corundum (aluminum(III) oxide), hafnium–silicon complex (Hf_Al–Si_Al), charge +1, spin 1/2, about C3 symmetry, nucleus: Si with 3 O at 1.68 Å, part of the defect and with the most spin | PBEsol on HSE06 geometries (remark: this charge is never the stable one; the isotropic part lacks core polarization) | A_iso(²⁹Si) -1273 MHz | ²⁹Si anisotropic hyperfine parameter b (with A∥ = a + 2b) -42.5 MHz
TiRu (#221), cadmium incorporated on the ruthenium sublattice, chemical potentials bounded by the elemental phases or spontaneous vacancy formation, competing compounds not considered | RPBE on r²SCAN geometries (remark: not checked against measurements) | Cd impurity formation energy in the Ru-rich limit, referenced to bulk Cd 2.56 eV | Cd impurity formation energy in the Ti-rich limit, referenced to bulk Cd 1.08 eV
pristine Cu2O(111), C atom (in C11H19O2; bonded to 4 C; one of 2 alike) of reacted 2,2,6,6-tetramethyl-3,5-heptanedione (enol) (split into C11H19O2 (on Cu) and H (on O)), adsorbed at a surface density of 0.81 × 10¹⁴ per cm² | PBEsol ΔSCF on r²SCAN+rVV10 geometries (remark: not checked against measurements; another termination may be more stable; the surface is metastable, as it has a lower form; includes a rearrangement of the slab; other products may be lower) | core-level C 1s binding-energy shift (relative to C bonded to 4 C in gaseous Hthd, a mean over 2 such atoms) -0.31 eV
atomic I adsorbed on Co/Si-terminated CoSi(100) precovered with 8.5 Cl per nm², 1.17 nm² cell | rev-vdW-DF2 (remark: the surface itself rearranges; the layer rearranges into a higher form than its reference, and a lower one may exist) | closest I(ads)–Co(surf) contact 2.59 Å | closest I(ads)–Si(surf) contact 3.04 Å
Ru(10-10) with 1.1 O per nm² on its terrace, etch step *Ru + *O → RuO(g) (the Ru is an adatom, and takes O from the terrace), 0.92 nm² cell | r²SCAN+rVV10 (remark: not checked against measurements; a structure isn't fully relaxed; its electronic state is in doubt; r2SCAN+rVV10's magnetism here may be an artefact; the open-shell product is less sure) | desorption energy of the gaseous reaction product 6.16 eV
MoC (molybdenum monocarbide) (#187), magnesium incorporated on the molybdenum sublattice | optB86b-vdW on r²SCAN geometries (remark: not checked against measurements) | solution energy of Mg relative to bulk Mg and bulk Mo 3.51 eV
polar orthorhombic hafnium(IV) oxide (#29), lanthanum–nitrogen complex (La_Hf–N_O), charge +2, at a 3-fold site of O, C1 symmetry, local vibrational mode: the only one, mainly a stretch of O-N | DFT-r2SCAN (remark: its lab check passed, but had no case like this) | harmonic ¹⁴N → ¹⁵N isotope shift for the defect N atom -18.2 1/cm | Δω_harm (¹⁶O → ¹⁸O at an O site 1.45 Å from the defect N) -16.5 1/cm
TiSi2 (titanium disilicide) (#63), suspended (110)-oriented film, 1.82 nm in thickness,, 32-layer slab, Si-terminated on both sides, outermost Si–Si interlayer spacing 0.40 Å before relaxation, transport along [001] at 300 K, projected onto atomic spheres | DFT-r2SCAN | fraction of the ballistic conductance carried by layer 13 from the top (Si) 0.5 % | fraction of the ballistic conductance carried by layer 14 from the top (Si) 0.5 % | fraction of the ballistic conductance carried by layer 15 from the top (Si) 0.7 % | fraction of the ballistic conductance carried by layer 16 from the top (Ti) 6.1 %
F⁻-mediated splitting of TaO(OH)2-OTaO(OH)2 (Ta2O5 model cluster) at its Ta–O bond under aqueous conditions, 2 additional explicit waters, etchant concentration 1 mol/L, via initial coordination of the entering group to the metal | LC-ωPBE-D3(BJ)/SMD//B3LYP-D4 (remark: this method missed its lab check; the change with temperature is unreliable; rough, as its top isn't a saddle; the metal has fewer neighbors than in many solids, so may react far more easily than its film; the metal may hold too few waters; ωB97M-V's barriers on metals are below measured ones; forms with a further bridge, which can be much lower, were left out) | log10 of the pseudo-first-order Eyring rate constant per bond in s⁻¹ at 80 °C and 1 mol/L etchant 6.9
amorphous In-Ga-Zn oxide (In:Ga:Zn = 10:1:1), Ga atom (bonded to 4 O; 3.40 Å from the defect) at an O vacancy with one H 2.5 Å away (charge -1; as H on metal; the missing O was bonded to 3 In and 1 Ga; the metals nearest to the vacant site are Ga at 1.6 Å, In at 2.1 Å, In at 2.2 Å, In at 2.4 Å and In at 3.6 Å) | DFT-r2SCAN (remark: such values missed their lab check; a learned potential made the glass; the structure isn't a minimum in HSE06; metals trap two of the electrons, and in HSE06 such forms are almost never as stable as charge +1) | C_Q (e²qQ/h) of ⁷¹Ga 13.0 MHz | electric field gradient asymmetry parameter 0.17
Si on C's site near the interface of SiO2 on 4H-SiC(1-100), 0.7 Å into the 4H-SiC from interface 1, at a site bonded to 4 Si | DFT-HSE06 (remark: one site in one model; includes a wider rearrangement of the stack; a charge may be bound only by the small cell; this method missed its lab check; includes rebonding) | vertical +1 → 0 trap level referenced to the VBM of 4H-SiC 1.80 eV | E_relax after vertical transition (+1 → 0) 1.10 eV | vertical 0 → +1 trap level referenced to the VBM of 4H-SiC 0.10 eV | E_relax after vertical transition (0 → +1) 0.59 eV | ΔQ = (Σ mi ΔR_i²)^½ between charge states +1 and 0 2.8 amu^½ Å
Ge dangling bond back-bonded to two Ge and one O near the GeO2/Ge(001) interface, 0.9 Å into the Ge from interface 1, total charge 0, reaction: Ge-H + HCl → Ge-Cl + H2 | r²SCAN+rVV10 (remark: one path at one site in one model; not checked against measurements) | reaction energy for infinitely separated reactants and products -0.14 eV
Rh(acac)3(ads) → Rh(CH3C(O)CHC(CH2)O)(acac)2(ads) + H(ads) on CH3-precovered Rh(211) (0.6 CH3/nm²), 1.78 nm² cell, acac: acetylacetonate | harmonic transition-state theory on RPBE//rev-vdW-DF2 (remark: any barrier to entering the layer is left out; may be too fast, as any rise to the separated fragments isn't counted) | base-10 logarithm of the reaction probability per incident gas molecule at 300 °C, if not blocked by the layer -20.0
an interstitial N2 molecule in amorphous Ga-Zn oxide (Ga:Zn = 1:1), Fermi level at the conduction band minimum, against N2 gas | DD-PBE0 (remark: a learned potential made the glass; not checked against measurements; without dispersion) | standard deviation of the energy of formation at charge 0 across sites neighbouring voids 0.30 eV
beta-Ga2O3 (C2/m), Zr on Ga's site next to a vacancy of O, on the Ga site with 6 O neighbours at a mean 2.00 Å and the O site with 3 Ga neighbours at a mean 1.87 Å, net spin 1 μB at charge +2 and 0 μB at charge +1, in a metastable form at charge +2 | DD-r²SCAN (remark: one charge is never the lowest (negative U); the pair isn't bound at some charges; the host also self-traps holes; such values missed their lab check) | photon energy of vertical emission on hole capture at charge +1, if radiative 0.92 eV | vertical hole photoionization energy of the defect in charge state +2 3.88 eV
reaction 5 TiCpCl3(g) + 24 SiH2Cl2(g) → Ti5Si3(s) + 5 CpH(g) + 21 SiHCl3(g) + 11 H2(g) | ωB97M(2) with measured sublimation enthalpies and rev-vdW-DF2's formation energy of the solid (remark: the same calculation in ωB97M-V missed its lab check) | ΔH_rxn(298 K) 3.09 eV
initially bare 4H-SiC(11-20), after adsorbing 14.9 HF per nm², removal of one surface atom as SiF4(g), 1.07 nm² cell | r²SCAN+rVV10 (remark: not checked against measurements; a rebuilt layer, which a real surface needn't reach; an upper bound) | minimum removal energy over the sites sampled, any ligands coming from the surface 3.20 eV
substrate-free Hf0.5Zr0.5O2 film 5 cation layers thick, cut parallel to the (101) plane of the tetragonal P42/nmc crystal, indexed with a = 3.6 Å, b = 3.6 Å, c = 5.2 Å, alternating Hf/Zr layers, coverage of 1 HF per 45 Å² surface cell on each side | PBEsol on r²SCAN+rVV10 geometries (remark: not checked against measurements; the bare film is only metastable) | average adsorption energy E_ads per HF molecule, referenced to the clean slab (negative if favourable) -2.220 eV
Ni (nickel) (#225) | DFT-PBEsol (remark: not checked against measurements) | bulk ballistic conductance per unit area along [100] at 300 K 1.94 ×10¹⁵ S/m²
V2AlC (vanadium aluminium carbide) (#194), vacancy-mediated migration of potassium, replacing aluminum, with an aluminum-site vacancy as its partner | DFT-r2SCAN | K magnetic moment at the saddle point 0 μ_B | relaxation volume at the saddle point 13.9 Å^3 | shortest K-V interatomic distance at the saddle point 2.67 Å | shortest K-Al interatomic distance at the saddle point 2.94 Å
wurtzite gallium mononitride (#186), cadmium–scandium complex (Cd_Ga–Sc_Ga), charge 0, spin 1/2, about Cs symmetry, nucleus: N with 2 Ga at 1.89 Å, 1 Sc at 2.04 Å and 1 Cd at 2.14 Å, 3.49 Å from the atom with the most spin | r²SCAN on HSE06 geometries | ¹⁴N nuclear quadrupole coupling constant -1.25 MHz | local spin population from Voronoi analysis 0.057 electrons
the gas-phase protolysis RuCl3F + HF → RuCl2F2 + HCl | r²SCAN-D4//ωB97X-D3(BJ) (remark: the same calculation in ωB97M-V missed its lab check on activation energies; a ground state's spin is unsure; spin-contaminated) | singlet TS enthalpy relative to isolated reactants (T = 298 K) 22.6 kJ/mol
magnesium aluminium oxide spinel, antimony incorporated on the aluminum sublattice, chemical potentials referenced to the elemental phases | rev-vdW-DF2 with HSE06 band edges (remark: an unsure finite-size correction; not checked against measurements) | defect formation energy at mid-gap 7.28 eV | preferred defect charge q with the electron chemical potential at mid-gap 2 e
C2H5 adsorbed on the (111) surface of Ir precovered with 2.5 Me-amd per nm², 1.61 nm² cell, Me-amd: N,N'-dimethylacetamidinate | rev-vdW-DF2 (remark: this method missed its lab check on clean surfaces) | formation energy relative to CH4(g) and H2(g) 0.82 eV